Computed values

Crystal & Symmetry & System & Functional & Remark & Work function [eV] \\
\hline
FeMnBaAs$_2$ & I$\bar{4}$m2, No. 119 & (100) surface, 7.9 Å thick film & GGA-PBEsol & doubtful & 3.45 \\
SnZnRhIr & F$\bar{4}$3m, No. 216 & (110) surface, 6.6 Å thick film & r²SCAN & - & 4.82 \\
Ag$_3$SiTe$_4$ & Pmn2$_1$, No. 31 & (010) surface, 7.6 Å thick film & HSE & - & 5.56 \\
Al$_5$Fe$_3$ & P4/mmm, No. 123 & (110) surface, 4.1 Å thick film & GGA-PBEsol & - & 4.51 \\
W$_2$TaS$_3$Se$_3$ & Cm, No. 8 & free-standing 2D crystal, layer count 1 & r2SCAN+D3(BJ) & doubtful & 5.33 \\
BiPtSe & P2$_1$3, No. 198 & (001) surface, 12.9 Å thick film & GGA-PBEsol & - & 4.44 \\
Pd$_2$TiHf$_3$ & P4mm, No. 99 & (110) surface, 4.6 Å thick film & r2SCAN+SOC & - & 4.07 \\
Zr$_2$YCa$_3$N$_6$ & - & (010) surface slab, thickness ≈ 10 Å, indexed as {11-20} in the underlying hexagonal cell & HSE & - & 4.05 \\